Simulation summary

crystal & symmetry & case & theory & remark & result \\
\hline
zinc-blende HgSe & F-43m & substitutional tin impurity at the selenium site, 6.25% Sn doping & OFR2 & doubtful: the moment doesn't fit the electron count, so bands are partly filled on this k-mesh & net spin magnetisation per cell 0.961 μ_B; largest atomic spin magnetic moment 0.148 μ_B \\
LiO$_6$ScTi$_2$ & Pmc2$_1$ & neutral titanium-on-scandium antisite defect, calculated in a cell of 40 atoms & vdW-DF-cx & - & net spin magnetisation per cell 1 μ_B; largest atomic spin magnetic moment 0.654 μ_B \\
CsF$_6$LaPb & P3 & neutral fluorine interstitial, calculated in a cell of 27 atoms & MS-PBEl & - & net spin magnetisation per cell 1.001 μ_B; largest atomic spin magnetic moment 0.328 μ_B \\
AlLa$_2$O$_6$Sc & P2$_1$/c & substitutional calcium impurity at the scandium site, 1-in-4 replacement & GGA-PBEsol & doubtful & net spin magnetisation per cell 0.303 μ_B; largest atomic spin magnetic moment 0.027 μ_B \\
tetragonal O$_3$SrTi & I4/mcm & substitutional bismuth impurity at the titanium site, 1-in-8 replacement & GGA-PBEsol & doubtful & net spin magnetisation per cell 0.107 μ_B; largest atomic spin magnetic moment 0.017 μ_B \\
zinc-blende TeZn & - & substitutional chromium impurity at the zinc site, 1-in-16 replacement & GGA-PBEsol & - & net spin magnetisation per cell 4 μ_B; largest atomic spin magnetic moment 3.606 μ_B \\
InNbO$_4$ & P2/c & substitutional molybdenum impurity at the indium site, 1-in-4 replacement & GGA-PBEsol & - & net spin magnetisation per cell 3 μ_B; largest atomic spin magnetic moment 1.625 μ_B \\
MnPt4Pd3 & I4/mmm & neutral Pt-on-Mn antisite, 32-atom cell & HISS & doubtful & net spin magnetisation per cell 26.25 μ_B \\
Bi2Se3O10 & C2/c & Br substituting for Se (4-fold site), 1 in 6 & r2SCAN meta-GGA & - & net spin magnetisation per cell 1 μ_B; largest atomic spin magnetic moment 0.099 μ_B \\
BiCaFe$_2$O$_6$ & R3 & substitutional ruthenium impurity at the iron site (site 2 of 2), 1-in-8 replacement & HSE06 hybrid DFT & - & net spin magnetisation per cell 36 μ_B; largest atomic spin magnetic moment 4.118 μ_B \\
TiGeO4 & Pmmm & Cl substituting for O (next to 1 Ge and 2 Ti), 1 in 24 & r2SCAN meta-GGA & - & net spin magnetisation per cell 1 μ_B; largest atomic spin magnetic moment 0.399 μ_B \\
Al$_3$AsP$_2$ & P-4m2 & neutral aluminum vacancy (site 4 of 4), calculated in a cell of 48 atoms & HSE06 hybrid DFT & doubtful & net spin magnetisation per cell 0.500 μ_B; largest atomic spin magnetic moment 0.052 μ_B \\